DFT results

CaTaNbO6 (space group Cm) by r²SCAN+rVV10 -> average volume per atom 13.6 Å³ per atom